DFT results

Calculations on ordered BiTe₀.₂₅Se₀.₇₅ (space group No. 166) with PET-MAD-S 1.6 (machine-learned potential) yield a lowest q = 0 optical phonon frequency ν_opt (minus sign if imaginary) of 36.74 1/cm. With PBE, we obtain for AlAs₂Ga₂Sb (space group No. 156) (-2% [112̄0] uniaxial strain) a lowest q = 0 optical phonon frequency ν_opt (minus sign if imaginary) of 47.39 1/cm. Calculations on NbP (space group I41md) (+1.5% biaxial strain in the (110) plane) with PBEsol yield a lowest q = 0 optical phonon frequency ν_opt (minus sign if imaginary) of 179.5 1/cm. With PET-OMAD-S+D3(BJ) (machine-learned potential), we obtain for BiLi₂NbO₆ (space group No. 146) a lowest q = 0 optical phonon frequency ν_opt (minus sign if imaginary) of 132.3 1/cm. With r2SCAN, we obtain for an ultrathin sheet of MoS₆TaW (biaxial in-plane strain ε = +1.2%) a lowest q = 0 optical phonon frequency ν_opt (minus sign if imaginary) of 92.98 1/cm. With MACE-MPA-0 (machine-learned potential), we obtain for AgZr (space group No. 129) (using the TiAg cell parameters) a lowest q = 0 optical phonon frequency ν_opt (minus sign if imaginary) of 114.0 1/cm. Calculations on Cl₆Cs₂InNa (space group No. 225) with PBEsol yield a lowest q = 0 optical phonon frequency ν_opt (minus sign if imaginary) of 21.02 1/cm, an average high-frequency dielectric constant of 2.972, a directionally averaged long-wavelength refractive index of 1.724 and a ne − no of 0.000. With PET-MAD-S 1.6 (machine-learned potential), we obtain for Ga₂LiPd (space group No. 225) a lowest q = 0 optical phonon frequency ν_opt (minus sign if imaginary) of 135.8 1/cm.